First-principles data

Task: estimate the DFT (PBEsol) result for CsCuGeF6 (P312).
Answer: mean atomic volume 18.2 Å³/atom

Q: What does HSE06+D3(BJ) give for C3H12InN (R3m)?
A: The mean atomic volume is 10.3 Å³/atom.

Q: What does DFT (r2SCAN) give for Ruddlesden–Popper K₃Cd₂F₇?
A: The electron band mass is 0.54 m_e.

Q: What does PET-OMat-S (machine-learned potential) give for monoclinic CaN₆ (P2₁/m, No. 11)?
A: The mean atomic volume is 13.8 Å³/atom.

Q: What does HSE06+D3 give for tetragonal carbon dioxide (P4₂/mnm, No. 136)?
A: The unit cell dimension c is 4.817 Å, the theoretical density is 1.607 g/cc, the mean nearest-neighbor separation is 1.162 Å, the shortest C nearest-neighbour distance is 1.162 Å and the longest C bond length in the first coordination shell is 1.162 Å.
Experiment gives CO2 (dry ice, Pa-3) a density of 1.56 g/cm³.

Q: What does DFT (r2SCAN) give for tetragonal Y₂OsPt₃Si₄ (P4̄m2, No. 115) (+1.2% biaxial strain parallel to (001))?
A: The strain along the (001) plane normal is -1.149 %.

Task: estimate the DFT (r2SCAN) result for monoclinic ordered Ba₀.₅Ca₀.₅Se₀.₅Te₀.₅ (Cm, No. 8).
Answer: electron band mass 0.39 m_e

Q: What does DFT (PBEsol) give for tetragonal Ta₄VMn₅ (P4/mmm, No. 123)?
A: The formation enthalpy is -0.26 eV per atom.

Task: estimate the DFT (PBEsol) result for monoclinic Ti₃Rh₆Fe₂Co (C2/m, No. 12).
Answer: N(E) within ~0.4 eV of EF 1.064 states/eV per atom, spin polarization around the Fermi energy -16.23 % and largest on-site spin moment 2.240 μB

Q: What does PET-MAD-S 1.6 (machine-learned potential) give for trigonal SrCu₂PbSb₂ (P3̄m1, No. 164)?
A: The mean atomic volume is 25.3 Å³/atom.

Q: What does r²SCAN+SOC give for tetragonal LaMn₂In₂B (P4/mmm, No. 123)?
A: The N(E) within ~0.2 eV of EF is 0.606 states/eV per atom, the largest on-site spin moment is 3.366 μB and the largest absolute orbital contribution to an atom's magnetic moment is 0.014 μB.

Q: What does hybrid DFT (HSE06) give for tetragonal magnesium boron nitride (P4/mmm, No. 123) (+0.5% [001] uniaxial strain)?
A: The cell length a is 3.074 Å, the unit cell dimension c is 7.899 Å, the theoretical density is 2.798 g/cc, the mean nearest-neighbor separation is 1.752 Å, the shortest N nearest-neighbour distance is 1.339 Å and the longest N bond length in the first coordination shell is 2.173 Å.
When Mg3BN3 (tetragonal, high-pressure phase) is measured, the density is 2.75 g/cm³.

Q: What does SevenNet-l3i5 (machine-learned potential) give for rhombohedral YAgO₂ (R3̄m, No. 166)?
A: The formation enthalpy is -2.27 eV per atom.

Q: What does r²SCAN+D3(BJ) give for rhombohedral CS₁₄ (R3̄m, No. 166) (at a pressure of 1 GPa)?
A: The reciprocal of the direction-averaged inverse hole effective mass is 2.468 m_e.

Task: estimate the BEEF-vdW result for orthorhombic Na₂CoSe₂ (Ibam, No. 72) (parallel (FM) spin order).
Answer: magnetic moment per atom 0.59 Bohr magnetons per atom

Q: What does DFT (PBEsol) give for monoclinic SrCuCrS₃ (P2₁/m, No. 11) (AFM ↑↑↓↓)?
A: The mean nearest-neighbor separation is 2.419 Å.